DFT results

When CaB2C2 (I4/mcm) is calculated with r2SCAN + SOC (remark: The undoped crystal's own electrons and holes change the coefficient by 10 μV/K or more up to 10¹⁸ per cm³ at 600 K and up to 10¹⁹ at 900 K, and the second set's often at heavier doping and lower temperature too. Those values hang on the gap, and on giving electrons and holes the same relaxation time. r2SCAN usually makes a gap too narrow. HSE06 gives these bands a gap of 0.98 eV), the equilibrium electron-hole pair density of the undoped crystal at 600 K is 1.9e+17 per cm³ and the equilibrium electron-hole pair density of the undoped crystal at 900 K is 3.2e+18 per cm³. We ran r2SCAN + SOC on MgP4 (P21/c) (remark: The undoped crystal's own electrons and holes change the coefficient by 10 μV/K or more up to 10¹⁹ per cm³ at 900 K, and the second set's often at heavier doping and lower temperature too. Those values hang on the gap, and on giving electrons and holes the same relaxation time. r2SCAN usually makes a gap too narrow. HSE06 gives these bands a gap of 1.20 eV) and found that its equilibrium electron-hole pair density of the undoped crystal at 600 K is 3.4e+16 per cm³ and its equilibrium electron-hole pair density of the undoped crystal at 900 K is 9.4e+17 per cm³. When Ge3Si13 (P1) is calculated with r2SCAN + SOC (remark: The undoped crystal's own electrons and holes change the coefficient by 10 μV/K or more up to 10¹⁹ per cm³ at 900 K, and the second set's often at heavier doping and lower temperature too. Those values hang on the gap, and on giving electrons and holes the same relaxation time. r2SCAN usually makes a gap too narrow. HSE06 gives these bands a gap of 1.07 eV), the equilibrium electron-hole pair density of the undoped crystal at 600 K is 6e+16 per cm³ and the equilibrium electron-hole pair density of the undoped crystal at 900 K is 1.3e+18 per cm³. We ran HSE06 + SOC on MgHgS2 (P3m1) and found that its equilibrium electron-hole pair density of the undoped crystal at 900 K is 9.9e+14 per cm³. We ran r2SCAN + SOC on stannite-type Cu2ZnGeS4 (remark: The undoped crystal's own electrons and holes change the coefficient by 10 μV/K or more up to 10¹⁹ per cm³ at 900 K, and the second set's often at heavier doping and lower temperature too. Those values hang on the gap, and on giving electrons and holes the same relaxation time. r2SCAN usually makes a gap too narrow. HSE06 gives these bands a gap of 1.64 eV) and found that its equilibrium electron-hole pair density of the undoped crystal at 600 K is 2e+16 per cm³ and its equilibrium electron-hole pair density of the undoped crystal at 900 K is 6.4e+17 per cm³. When Sn2TeSe6 (C2/m) is calculated with r2SCAN + SOC (remark: The undoped crystal's own electrons and holes change the coefficient by 10 μV/K or more up to 10¹⁹ per cm³ at 600 K and up to 10²⁰ at 900 K, and the second set's often at heavier doping and lower temperature too. Those values, of which some even have their sign reversed, hang on the gap, and on giving electrons and holes the same relaxation time. r2SCAN usually makes a gap too narrow. HSE06 gives these bands a gap of 0.58 eV), the equilibrium electron-hole pair density of the undoped crystal at 300 K is 4.3e+16 per cm³, the equilibrium electron-hole pair density of the undoped crystal at 600 K is 3.1e+18 per cm³ and the equilibrium electron-hole pair density of the undoped crystal at 900 K is 1.8e+19 per cm³. We ran HSE06 + SOC on Ru2SbAs3 (Pm) and found that its equilibrium electron-hole pair density of the undoped crystal at 300 K is 5.7e+13 per cm³, its equilibrium electron-hole pair density of the undoped crystal at 600 K is 1.2e+17 per cm³ and its equilibrium electron-hole pair density of the undoped crystal at 900 K is 2.2e+18 per cm³. We ran r2SCAN + SOC on AgTiO(AsO4) (C2/c) (remark: The holes are so heavy that they may hop rather than move in bands, which the calculation assumes) and found that its equilibrium electron-hole pair density of the undoped crystal at 900 K is 1.8e+16 per cm³. We ran HSE06 + SOC on Mg3HfTi2N6 (C2/m) and found that its equilibrium electron-hole pair density of the undoped crystal at 900 K is 1e+16 per cm³. We ran r2SCAN + SOC on B20 RuSi (remark: The undoped crystal's own electrons and holes change the coefficient by 10 μV/K or more up to 10¹⁹ per cm³ at 300 K, up to 10²¹ at 600 K and up to 10²¹ at 900 K, and the second set's often at heavier doping and lower temperature too. Those values, of which some even have their sign reversed, hang on the gap, and on giving electrons and holes the same relaxation time. HSE06 gives these bands a gap of 0.64 eV) and found that its equilibrium electron-hole pair density of the undoped crystal at 300 K is 7.2e+18 per cm³, its equilibrium electron-hole pair density of the undoped crystal at 600 K is 1.5e+20 per cm³ and its equilibrium electron-hole pair density of the undoped crystal at 900 K is 4.9e+20 per cm³. When ScSe2 (C2/m) is calculated with r2SCAN + SOC (remark: The undoped crystal's own electrons and holes change the coefficient by 10 μV/K or more up to 10¹⁹ per cm³ at 600 K and up to 10¹⁹ at 900 K, and the second set's often at heavier doping and lower temperature too. Those values hang on the gap, and on giving electrons and holes the same relaxation time. r2SCAN usually makes a gap too narrow. HSE06 gives these bands a gap of 0.87 eV), the equilibrium electron-hole pair density of the undoped crystal at 300 K is 9.7e+15 per cm³, the equilibrium electron-hole pair density of the undoped crystal at 600 K is 1.3e+18 per cm³ and the equilibrium electron-hole pair density of the undoped crystal at 900 K is 9.2e+18 per cm³. We ran HSE06 + SOC on Sr2Ca3P4 (P21/c) and found that its equilibrium electron-hole pair density of the undoped crystal at 900 K is 4.4e+16 per cm³. We ran r2SCAN + SOC on BaNiC2 (Amm2) (remark: The undoped crystal's own electrons and holes change the coefficient by 10 μV/K or more up to 10¹⁸ per cm³ at 300 K, up to 10²⁰ at 600 K and up to 10²⁰ at 900 K, and the second set's often at heavier doping and lower temperature too. Those values, of which some even have their sign reversed, hang on the gap, and on giving electrons and holes the same relaxation time. r2SCAN usually makes a gap too narrow. HSE06 gives these bands a gap of 0.77 eV) and found that its equilibrium electron-hole pair density of the undoped crystal at 300 K is 1e+17 per cm³, its equilibrium electron-hole pair density of the undoped crystal at 600 K is 9.6e+18 per cm³ and its equilibrium electron-hole pair density of the undoped crystal at 900 K is 5.9e+19 per cm³. We ran HSE06 + SOC on IrSb2 (P21/c) and found that its equilibrium electron-hole pair density of the undoped crystal at 600 K is 6.1e+16 per cm³ and its equilibrium electron-hole pair density of the undoped crystal at 900 K is 1.7e+18 per cm³. We ran r2SCAN + SOC on YAgSe2 (P212121) and found that its equilibrium electron-hole pair density of the undoped crystal at 900 K is 6.5e+15 per cm³. We ran r2SCAN + SOC on C15b Laves phase MgCu4Sn (remark: The undoped crystal's own electrons and holes change the coefficient by 10 μV/K or more up to 10²¹ per cm³ at 300 K, up to 10²¹ at 600 K and up to 10²¹ at 900 K, and the second set's often at heavier doping and lower temperature too. Those values hang on the overlap, and on giving electrons and holes the same relaxation time. r2SCAN can close a real gap. HSE06 gives these bands no gap) and found that its equilibrium electron-hole pair density of the undoped crystal at 300 K is 1.6e+21 per cm³, its equilibrium electron-hole pair density of the undoped crystal at 600 K is 1.6e+21 per cm³ and its equilibrium electron-hole pair density of the undoped crystal at 900 K is 1.7e+21 per cm³. We ran HSE06 + SOC on Ba2MgSbAs (Cmc21) and found that its equilibrium electron-hole pair density of the undoped crystal at 600 K is 1.9e+14 per cm³ and its equilibrium electron-hole pair density of the undoped crystal at 900 K is 2.3e+16 per cm³. When stannite Cu2ZnGeTe4 is calculated with r2SCAN + SOC (remark: The undoped crystal's own electrons and holes change the coefficient by 10 μV/K or more up to 10²⁰ per cm³ at 300 K, up to 10²⁰ at 600 K and up to 10²⁰ at 900 K, and the second set's often at heavier doping and lower temperature too. Those values, of which some even have their sign reversed, hang on the overlap, and on giving electrons and holes the same relaxation time. r2SCAN can close a real gap. HSE06 gives these bands a gap of 0.22 eV), the equilibrium electron-hole pair density of the undoped crystal at 300 K is 6.1e+19 per cm³, the equilibrium electron-hole pair density of the undoped crystal at 600 K is 8.1e+19 per cm³ and the equilibrium electron-hole pair density of the undoped crystal at 900 K is 1.2e+20 per cm³. We ran HSE06 + SOC on BaNb2O4 (Pbcm) and found that its equilibrium electron-hole pair density of the undoped crystal at 900 K is 2e+16 per cm³. We ran HSE06 + SOC on C14 HfAl2 (P63/mmc) and found that its equilibrium electron-hole pair density of the undoped crystal at 300 K is 4.2e+20 per cm³, its equilibrium electron-hole pair density of the undoped crystal at 600 K is 5.7e+20 per cm³ and its equilibrium electron-hole pair density of the undoped crystal at 900 K is 7.6e+20 per cm³. We ran HSE06 + SOC on Ba2SiP2 (P21/c) and found that its equilibrium electron-hole pair density of the undoped crystal at 600 K is 2.2e+16 per cm³ and its equilibrium electron-hole pair density of the undoped crystal at 900 K is 6.6e+17 per cm³. We ran r2SCAN + SOC on Ba2Ag2HfSe5 (C2/m) (remark: The undoped crystal's own electrons and holes change the coefficient by 10 μV/K or more up to 10¹⁸ per cm³ at 600 K and up to 10¹⁹ at 900 K, and the second set's often at heavier doping and lower temperature too. Those values, of which some even have their sign reversed, hang on the gap, and on giving electrons and holes the same relaxation time. r2SCAN usually makes a gap too narrow. HSE06 gives these bands a gap of 0.85 eV) and found that its equilibrium electron-hole pair density of the undoped crystal at 300 K is 2.4e+15 per cm³, its equilibrium electron-hole pair density of the undoped crystal at 600 K is 5.4e+17 per cm³ and its equilibrium electron-hole pair density of the undoped crystal at 900 K is 4.6e+18 per cm³. We ran HSE06 + SOC on Cu2ZnSnSe2S2 (Fmm2) and found that its equilibrium electron-hole pair density of the undoped crystal at 600 K is 5.7e+15 per cm³ and its equilibrium electron-hole pair density of the undoped crystal at 900 K is 1.9e+17 per cm³. We ran r2SCAN + SOC on Li2MgSi (P-43m) (remark: The undoped crystal's own electrons and holes change the coefficient by 10 μV/K or more up to 10¹⁹ per cm³ at 600 K and up to 10²⁰ at 900 K, and the second set's often at heavier doping and lower temperature too. Those values hang on the gap, and on giving electrons and holes the same relaxation time. r2SCAN usually makes a gap too narrow. HSE06 gives these bands a gap of 0.49 eV) and found that its equilibrium electron-hole pair density of the undoped crystal at 300 K is 5.4e+16 per cm³, its equilibrium electron-hole pair density of the undoped crystal at 600 K is 4.5e+18 per cm³ and its equilibrium electron-hole pair density of the undoped crystal at 900 K is 2.5e+19 per cm³.